DFT results

With r2SCAN meta-GGA, we obtain for monoclinic LaCN2Cl (space group P21/m) a strongest IR peak position of 2058 cm⁻¹, a maximum IR mode intensity of 4445 km/mol, a total infrared intensity of 6076 km/mol and a highest LO frequency of the IR-active modes of 2178 cm⁻¹.
With PBEsol+U, we obtain for cubic RuCa6O8 (space group Fm-3m) a strongest IR peak position of 334 cm⁻¹, a maximum IR mode intensity of 4374 km/mol, a total infrared intensity of 10219 km/mol and a highest LO frequency of the IR-active modes of 583 cm⁻¹.
With r2SCAN meta-GGA, we obtain for monoclinic MgCa2N2 (space group P21/c) a strongest IR peak position of 423 cm⁻¹, a maximum IR mode intensity of 768 km/mol, a total infrared intensity of 4443 km/mol and a highest LO frequency of the IR-active modes of 598 cm⁻¹.
Calculations on orthorhombic PtZnMgO4 (space group Imma) with r2SCAN meta-GGA yield a strongest IR peak position of 545 cm⁻¹, a maximum IR mode intensity of 1026 km/mol, a total infrared intensity of 3398 km/mol and a highest LO frequency of the IR-active modes of 687 cm⁻¹.
Calculations on monoclinic As2S5 (space group C2/c) with r²SCAN+rVV10 and r²SCAN yield a strongest IR peak position of 281 cm⁻¹, a maximum IR mode intensity of 747 km/mol, a total infrared intensity of 1500 km/mol and a highest LO frequency of the IR-active modes of 539 cm⁻¹.
With r2SCAN meta-GGA, we obtain for maleevite (BaSi2B2O8) a strongest IR peak position of 928 cm⁻¹, a maximum IR mode intensity of 1925 km/mol, a total infrared intensity of 11566 km/mol and a highest LO frequency of the IR-active modes of 1218 cm⁻¹.
Calculations on rhombohedral HgSrO2 (space group R-3m) with r2SCAN meta-GGA yield a strongest IR peak position of 612 cm⁻¹, a maximum IR mode intensity of 961 km/mol, a total infrared intensity of 1671 km/mol and a highest LO frequency of the IR-active modes of 721 cm⁻¹.
With r²SCAN+U and HSE06, we obtain for trigonal CsFe3Se2O6F6 (space group P-3m1) a strongest IR peak position of 672 cm⁻¹, a maximum IR mode intensity of 4417 km/mol, a total infrared intensity of 10776 km/mol and a highest LO frequency of the IR-active modes of 840 cm⁻¹.
Calculations on AgI (space group F-43m) with r²SCAN+rVV10 and r²SCAN yield a strongest IR peak position of 104 cm⁻¹, a maximum IR mode intensity of 72.3 km/mol, a total infrared intensity of 72.3 km/mol and a highest LO frequency of the IR-active modes of 120 cm⁻¹. In experiments on AgI (β, wurtzite, P63mc), the zone-centre LO phonon is 124 cm⁻¹ (single crystal, A1).
Calculations on cubic AuSrBaSb (space group F-43m) with r²SCAN+rVV10 and r²SCAN yield a strongest IR peak position of 109 cm⁻¹, a maximum IR mode intensity of 873 km/mol, a total infrared intensity of 903 km/mol and a highest LO frequency of the IR-active modes of 137 cm⁻¹.
With r2SCAN meta-GGA, we obtain for rhombohedral MoY6O12 (space group R-3) a strongest IR peak position of 315 cm⁻¹, a maximum IR mode intensity of 4363 km/mol, a total infrared intensity of 21817 km/mol and a highest LO frequency of the IR-active modes of 695 cm⁻¹.
Calculations on monoclinic K3MoO7P (space group C2/m) with r2SCAN meta-GGA yield a strongest IR peak position of 837 cm⁻¹, a maximum IR mode intensity of 901 km/mol, a total infrared intensity of 5777 km/mol and a highest LO frequency of the IR-active modes of 1184 cm⁻¹.
With r²SCAN+U and HSE06, we obtain for double perovskite Sc2MnNiO6 a strongest IR peak position of 456 cm⁻¹, a maximum IR mode intensity of 1487 km/mol, a total infrared intensity of 9997 km/mol and a highest LO frequency of the IR-active modes of 760 cm⁻¹.
Calculations on monoclinic PtTe2F (space group C2/m) with r²SCAN+rVV10 and r²SCAN yield a strongest IR peak position of 343 cm⁻¹, a maximum IR mode intensity of 1288 km/mol, a total infrared intensity of 1724 km/mol and a highest LO frequency of the IR-active modes of 420 cm⁻¹.
Calculations on orthorhombic ZnCaBaF6 (space group Imma) with r2SCAN meta-GGA yield a strongest IR peak position of 189 cm⁻¹, a maximum IR mode intensity of 321 km/mol, a total infrared intensity of 2158 km/mol and a highest LO frequency of the IR-active modes of 481 cm⁻¹.
With r²SCAN+U+rVV10 and HSE06, we obtain for monoclinic VBa2S4 (space group P21/m) a strongest IR peak position of 418 cm⁻¹, a maximum IR mode intensity of 527 km/mol, a total infrared intensity of 2462 km/mol and a highest LO frequency of the IR-active modes of 489 cm⁻¹.
With r²SCAN+U and HSE06, we obtain for rhombohedral Mn3Mg8O11 (space group R-3m) a strongest IR peak position of 374 cm⁻¹, a maximum IR mode intensity of 3466 km/mol, a total infrared intensity of 13765 km/mol and a highest LO frequency of the IR-active modes of 697 cm⁻¹.
With r2SCAN meta-GGA, we obtain for wurtzite LiBr a strongest IR peak position of 290 cm⁻¹, a maximum IR mode intensity of 318 km/mol, a total infrared intensity of 484 km/mol and a highest LO frequency of the IR-active modes of 381 cm⁻¹. Measurements on LiBr (NaCl type, Fm-3m) find a zone-centre LO phonon of 325 cm⁻¹ (infrared reflectivity oscillator fit).
With r2SCAN meta-GGA, we obtain for orthorhombic SiO2 (space group C222) a strongest IR peak position of 1084 cm⁻¹, a maximum IR mode intensity of 590 km/mol, a total infrared intensity of 2350 km/mol and a highest LO frequency of the IR-active modes of 1277 cm⁻¹.
With r²SCAN+rVV10 and r²SCAN, we obtain for tetragonal NbOBr3 (space group P-421m) a strongest IR peak position of 619 cm⁻¹, a maximum IR mode intensity of 3362 km/mol, a total infrared intensity of 4154 km/mol and a highest LO frequency of the IR-active modes of 820 cm⁻¹.
Calculations on monoclinic AuAgS4 (space group P2/c) with r2SCAN meta-GGA yield a strongest IR peak position of 328 cm⁻¹, a maximum IR mode intensity of 86.5 km/mol, a total infrared intensity of 440 km/mol and a highest LO frequency of the IR-active modes of 480 cm⁻¹.
Calculations on tetragonal Mg2TeSe (space group I-42d) with r²SCAN+rVV10 and r²SCAN yield a strongest IR peak position of 269 cm⁻¹, a maximum IR mode intensity of 359 km/mol, a total infrared intensity of 1106 km/mol and a highest LO frequency of the IR-active modes of 320 cm⁻¹.
Calculations on monoclinic MgAg2SiSe3S (space group Cm) with r2SCAN meta-GGA yield a strongest IR peak position of 469 cm⁻¹, a maximum IR mode intensity of 560 km/mol, a total infrared intensity of 2208 km/mol and a highest LO frequency of the IR-active modes of 496 cm⁻¹.
Calculations on PbNi3(P2O7)2 (space group P21/c) with r²SCAN+U and HSE06 yield a strongest IR peak position of 983 cm⁻¹, a maximum IR mode intensity of 1875 km/mol, a total infrared intensity of 15815 km/mol and a highest LO frequency of the IR-active modes of 1223 cm⁻¹.
With r2SCAN meta-GGA, we obtain for monoclinic Li2SO4·H2O (space group P21) a strongest IR peak position of 1098 cm⁻¹, a maximum IR mode intensity of 723 km/mol, a total infrared intensity of 5853 km/mol and a highest LO frequency of the IR-active modes of 3662 cm⁻¹.
With r2SCAN meta-GGA, we obtain for cubic Rb2Sr2C3O9 (space group I213) a strongest IR peak position of 1416 cm⁻¹, a maximum IR mode intensity of 4764 km/mol, a total infrared intensity of 9327 km/mol and a highest LO frequency of the IR-active modes of 1513 cm⁻¹.
Calculations on monoclinic Cu2As2O7 (space group C2/c) with r²SCAN and HSE06 yield a strongest IR peak position of 756 cm⁻¹, a maximum IR mode intensity of 1238 km/mol, a total infrared intensity of 6574 km/mol and a highest LO frequency of the IR-active modes of 981 cm⁻¹.
With r2SCAN meta-GGA, we obtain for monoclinic TlHPO3 (space group P21/c) a strongest IR peak position of 2642 cm⁻¹, a maximum IR mode intensity of 2965 km/mol, a total infrared intensity of 7662 km/mol and a highest LO frequency of the IR-active modes of 2760 cm⁻¹.
With r²SCAN+rVV10 and r²SCAN, we obtain for sulvanite-type TaCu3Te4 a strongest IR peak position of 226 cm⁻¹, a maximum IR mode intensity of 82.9 km/mol, a total infrared intensity of 107 km/mol and a highest LO frequency of the IR-active modes of 228 cm⁻¹.
With r2SCAN meta-GGA, we obtain for hexagonal Al2CaO4 (space group P63) a strongest IR peak position of 807 cm⁻¹, a maximum IR mode intensity of 810 km/mol, a total infrared intensity of 4413 km/mol and a highest LO frequency of the IR-active modes of 926 cm⁻¹.
With r²SCAN+rVV10 and r²SCAN, we obtain for tetragonal InAgGeSe4 (space group I-4) a strongest IR peak position of 279 cm⁻¹, a maximum IR mode intensity of 312 km/mol, a total infrared intensity of 1064 km/mol and a highest LO frequency of the IR-active modes of 291 cm⁻¹.
Calculations on tetragonal BiAgOSe (space group P4/nmm) with r2SCAN meta-GGA yield a strongest IR peak position of 234 cm⁻¹, a maximum IR mode intensity of 1812 km/mol, a total infrared intensity of 4142 km/mol and a highest LO frequency of the IR-active modes of 484 cm⁻¹.